Calculated properties

## clean C54-TiSi₂(001), P atom (bonded to 2 Si and 2 Ti of the surface) of reacted PCl3 (split into P (on Si and Ti) and 3 × Cl (on Ti)), coverage 0.64 × 10¹⁴ cm⁻²
PBEsol ΔSCF on r2SCAN+rVV10 geometries results
remark: its lab check passed, but had no case like this; the thin slab distorts; the surface is metastable, as it has a lower form; other products may be lower
P 2p3/2 core-level binding energy relative to EF (calibrated against one experimental peak): 128.61 eV

## amorphous indium gallium oxide with an atomic In:Ga ratio of 1:1, O atom (neighbours Ga at 1.89 Å (which has 4 O), In at 2.09 Å (5 O), In at 2.22 Å (5 O), In at 2.30 Å (5 O); 2.52 Å from the defect) at an O vacancy holding one H (charge -1; as H on metal; the missing O was bonded to 1 In and 2 Ga; nearest metals Ga at 1.6 Å, Ga at 1.6 Å, In at 2.3 Å, In at 3.4 Å and Ga at 3.6 Å)
r2SCAN results
remark: such values missed their lab check; a learned potential made the glass; metals trap two of the electrons, and in HSE06 such forms are almost never as stable as charge +1
¹⁷O C_Q: 3.40 MHz
EFG asymmetry parameter η: 0.51

## (001)-oriented fluorinated monoclinic HfO₂ with 7.6 bridging F per nm², then modified by 0.9 exchanges per nm² of O for 2 F, recoil ejection of HfF from the surface, HfF launched outward along the surface normal with 16.03 eV, all its atoms at one velocity, 3 Hf-O and 3 Hf-F surface bonds, Hf 1.70 Å below the highest atom, 1.06 nm² cell at 0 K, single run, the outgoing fragment being the kicked atoms with any ligands still hanging on, minus any that broke away
r2SCAN molecular dynamics results
remark: may be off, as the trajectory didn't conserve energy well
rise of the leaving fragment at t = 341.86 fs: 6.53 Å
rise of the leaving fragment at t = 380.86 fs: 7.03 Å

## amorphous indium gallium oxide with an atomic In:Ga ratio of 1:5, O atom (neighbours Ga at 1.86 Å (which has 5 O), Ga at 1.89 Å (5 O), Ga at 1.91 Å (4 O)), no defects, quench #6, broadening = 1 eV, energy calibrated to expt. ZnO peak
LAK with a full core hole on r2SCAN geometries results
remark: such values missed their lab check; a learned potential made the glass
O K-edge absorption threshold (taken at a cross-section of 0.25 Mb): 532.89 eV
spectral centroid Ec of the oxygen K-edge absorption in the range 528 to 548 eV: 538.69 eV
O K-edge XAS peak position (1st of 3 peaks): 534.9 eV
O K-edge NEXAFS peak energy (2nd peak out of 3): 540.0 eV
O K-edge photoabsorption peak location (no. 3 of 3): 545.2 eV

## rhombohedral lanthanum aluminate, Hf_Al–V_La complex, lowest-energy configuration for each charge state
HSE06 results
remark: rough, as the host's stress is far from linear; the supercell may bias an open shell's anisotropy; it may have changed its form; not checked against measurements
E_form(ε = +1%) − E_form(ε = 0), uniaxial σ ∥ [100], q = -1, EF = EV, lowest-energy orientation: -153 meV

## (110) CoF₂, reaction Co* + 2 F* → Co vacancy + CoF2(g) at a top Co atom (originally bonded to 5 F), surface area of 1.25 nm² per cell
HSE06-D3(BJ)//r2SCAN+rVV10 results
remark: not checked against measurements
desorption energy of the etching product: 4.17 eV

## Al vacancy near the pseudomorphic Al₀.₅Ga₀.₅N/GaN(0001) interface, 3.5-Å depth in Al₀.₅Ga₀.₅N relative to interface 2, where Al₀.₅Ga₀.₅N meets the (0001̄) N-face of GaN, 4 bonds to N
HSE06 results
remark: one site in one model
total spin magnetic moment (q = -1): 2 μ_B
minimum N–N distance across the vacancy (q = -1): 3.43 Å
max. Hirshfeld spin per atom (N, q = -1): 0.73 μ_B

## Pca2₁ HfO₂:C (1.56% anion-site substitution, 1.56% of O sites vacant for charge compensation), mechanically free Hf₃₂CO₆₂ cell, single-domain switching by way of Pbcm, oxygen traversing the cation layers
PBEsol results
remark: the same calculation in r2SCAN+rVV10 missed its lab check; real films switch at far lower fields
intrinsic coercive field for forward switching, from the steepest slope of the energy path: 18.8 MV/cm
intrinsic coercive field from the maximum slope of the switching path, backward: 18.8 MV/cm

## Zn on Si's site near the interface of amorphous SiO2 on amorphous InGaZnO4 (model 2), 1.9 Å into the amorphous SiO2 from interface 2, at a site bonded to 4 O
HSE06 results
remark: one site in one model; shallow levels aren't counted; includes a wider rearrangement of the stack
stable defect charge at EF − EV = 0, with EV that of a-InGaZnO₄: 0.00 e
charge state of lowest formation energy at the conduction band minimum of amorphous InGaZnO₄: -2 e

## wurtzite GaN (space group P63mc), Cd on Ga's site next to Mn on Ga's site, charge +1, spin 1, about Cs symmetry, nucleus: Ga with 4 N at 1.92 to 2.02 Å, 3.19 Å from the atom with the most spin, mean of 2 alike
r2SCAN on HSE06 geometries results
remark: the isotropic part lacks core polarization; in a test radical the isotropic part was over 25% off the all-electron value
isotropic hf interaction constant a of ⁶⁹Ga: 28.7 MHz
axial hyperfine coupling constant b of ⁶⁹Ga (with A∥ = a + 2b): 2.19 MHz

## amorphous gallium zinc oxide with an atomic Ga:Zn ratio of 1:2, O atom (bonded to 2 Ga and 1 Zn; 3.25 Å from the defect) at an O vacancy holding one H (charge +1; as H on metal; the missing O was bonded to 1 Ga and 3 Zn; nearest metals Ga at 1.8 Å, Zn at 2.3 Å, Zn at 2.4 Å, Zn at 2.5 Å and Zn at 3.6 Å)
r2SCAN results
remark: such values missed their lab check; a learned potential made the glass; the sign means little, as η is near 1
¹⁷O C_Q: 4.29 MHz
EFG asymmetry parameter η: 0.91

## otherwise clean Ge(001)-2×1, reaction CH2* → CH* + H* (decomposition of an adsorbed fragment; the group's H moves to a surface Ge atom that is bonded to its site) bridging neighbouring atoms of two dimers in one row (Ge and Ge), 2.56 nm² cell
HSE06-D3(BJ)//r2SCAN+rVV10 results
remark: r2SCAN+rVV10 missed its lab check on barriers; the surface rearranged as it relaxed
forward activation energy: 2.98 eV

## amorphous In-Ga-Zn-O (In:Ga:Zn = 1:3:2), O atom (bonded to 2 Ga and 1 Zn at 1.83 to 1.93 Å), quenched structure 6, no defects
r2SCAN results
remark: such values missed their lab check; a learned potential made the glass
¹⁷O C_Q: 5.37 MHz
EFG asymmetry parameter η: 0.55

## thermal ALD of CuAl on Al/Cu-terminated η2-CuAl(001) (axes b < c < a) from Cu(P(CH3)3)Cp, then AlI3, then H2, doses: 10 Pa for 2 s then 100 Pa for 10 s then 100 Pa for 10 s, with 5 s purges
a mean-field microkinetic model on RPBE//rev-vdW-DF2 (worse than guessing on published processes) results
remark: this model missed its lab check; the precursor already loosens a ligand as it lands; the model has no sink for the precursor's carbon, so any that stays limits growth; no growth of CuAl; that may be false, as this functional puts deposition too far uphill; not yet steady
net GPC (Al, 100 °C): 0.00 atoms/nm²
net GPC (Cu, 100 °C): 0.042 atoms/nm²

## Al3 N4 Y1 (space group Cm), Re_Al, ordered alloy, Wyckoff position 2a, coordinated by 4 N at an average distance of 1.96 Å
r2SCAN with HSE06 band edges results
remark: spin-orbit coupling matters here, and is left out; less sure for a partly filled d or f shell; an unsure finite-size correction; the host's gap may be too narrow
(3+/4+) thermodynamic transition level above the valence band edge: 0.79 eV
(3+/4+) thermodynamic transition level below the conduction band edge: 2.92 eV
(2+/3+) thermodynamic transition level above the valence band edge: 1.15 eV
(2+/3+) thermodynamic transition level below the conduction band edge: 2.56 eV

## H₂O* + Cl* → HCl* + OH* on Al/Cu-terminated θ-CuAl₂(101)
optB88-vdW//rev-vdW-DF2 results
remark: the same calculation in rev-vdW-DF2 missed its lab check; the top lies below the separated reactants or products
activation energy relative to the separately adsorbed reactants: 0.55 eV

## otherwise hydrogen-terminated Si(001)-2×1 surface, reaction Ga(CH3)2* + H* → GaCH3* + CH4(g) (elimination from an adsorbed fragment; the group's CH3 leaves with the other site's H) at the two atoms of one dimer (Ge-Ga(CH3)2 and Ge-H), in-plane supercell area of 2.36 nm²
HSE06-D3(BJ)//r2SCAN+rVV10 results
remark: its k-points omit Γ, so the gap may be too wide
theoretical thin-slab band gap including surface states before the reaction: 2.42 eV
highest occupied level of the slab relative to the vacuum level before the reaction: -5.45 eV
slab ε_LUMO referenced to the vacuum level (before reaction): -3.04 eV
theoretical thin-slab band gap including surface states at the transition state: 2.16 eV
theoretical post-reaction bandgap of the thin slab with surface states included and any volatile product desorbed: 1.99 eV
energy of the slab's highest occupied state with respect to vacuum after reaction and desorption of any gaseous byproduct: -4.97 eV

## cobalt monosilicide (space group P2₁3), freestanding 0.66-nm-thick (100)-oriented thin film, 12 at. layers, each face Co/Si-term. and cut 0.87 Å above next Co/Si layer, ordered Cl(ads) on top face, 5.2 at./nm², T = 300 K, I ∥ higher-conductance in-plane <100>
r2SCAN results
remark: not checked against measurements; a lower magnetic state may have been missed; magnetic here, unlike the bulk, perhaps spuriously; functionals differ widely on its moments; very sensitive to the Fermi level
width-normalized ballistic conductance at ΔEF = -0.2 eV: 1.94 G₀/nm
width-normalized ballistic conductance at ΔEF = -0.1 eV: 1.58 G₀/nm
width-normalized ballistic conductance at ΔEF = +0.1 eV: 2.04 G₀/nm
width-normalized ballistic conductance at ΔEF = +0.2 eV: 2.41 G₀/nm

## the reaction CH3CH(CH3)NCHCH* → CH3C(CH3)NCHCH* + H* on Al-terminated NiAl(100)
harmonic transition-state theory on RPBE//rev-vdW-DF2 results
log10 kf(200 °C) in s⁻¹: 2.4
log10 kf(300 °C) in s⁻¹: 4.1
log10 kf(400 °C) in s⁻¹: 5.3
lg(k_rev/s⁻¹) at 300 °C, site-normalised, unit coverages: 5.5

## gaseous TiCl3(dmp), name: trichloro(3-dimethylaminopropyl)titanium
binary-encounter-Bethe (BEB) theory on Hartree-Fock orbitals with an ωB97M-V threshold results
remark: not checked against measurements
total cross section for ionization by electron impact at 10 eV: 0.0725 Å²
total cross section for ionization by electron impact at 12 eV: 0.437 Å²
total cross section for ionization by electron impact at 15 eV: 2.84 Å²
total cross section for ionization by electron impact at 20 eV: 8.77 Å²
total cross section for ionization by electron impact at 30 eV: 17.5 Å²
total cross section for ionization by electron impact at 50 eV: 24.9 Å²

## m-zirconia, N_O–Fᵢ complex, charge -1, spin 1/2, on the O site with 3 Zr at a mean 2.09 Å, about C1 symmetry, nucleus: Zr with 7 O at 2.05 to 2.29 Å, 4.4 Å from the atom with the most spin
r2SCAN on HSE06 geometries results
remark: this charge is never the stable one
⁹¹Zr quadrupole coupling constant CQ: -29.4 MHz
integrated spin magnetization in the atom's Voronoi volume: 0.005 electrons

## MoCl₅ on an isolated monolayer of WS₂, 0.72 intact molecules per nm²
r2SCAN+rVV10 results
remark: the gap nearly closes, so it's sensitive to the cell and method
d_min(Cl_ads···S_surf), nonbonded: 3.50 Å
largest-magnitude change in Mo-Cl bond length on adsorption (signed): 0.015 Å

## magnesium oxide, F_O–Ga_Mg complex, charge +1, spin 1/2, about C4v symmetry, nucleus: Mg with 1 F at 1.95 Å and 5 O at 1.99 to 2.10 Å, 4.49 Å from the atom with the most spin
r2SCAN on HSE06 geometries results
remark: this charge is never the stable one; the isotropic part lacks core polarization
²⁵Mg Fermi contact term a_iso: -2.84 MHz
anisotropic ²⁵Mg hyperfine coupling constant b (A∥ = a + 2b): -0.22 MHz

## H-covered Si(001)-2×1, reaction Si(SiH3)4(g) + H* → Si(SiH3)3* + SiH4(g) (exchange with a surface group; the two bonds swap partners) at a surface Si atom, 2.36 nm² cell
r2SCAN+rVV10 results
Δμz per cell at the TS relative to the surface before reaction (z along the outward normal): -0.06 e Å
Hirshfeld atomic charge q of the H reaction center at the transition state: -0.08 e
change in outward dipole moment per cell from the pre-reaction to the post-reaction surface (any gaseous product removed): -0.01 e Å